Calculated properties

GaNb4GeC2 (P-6m2)
functional: DFT-PBEsol
remark: without LO-TO splitting
highest zone-center phonon: 643 cm-1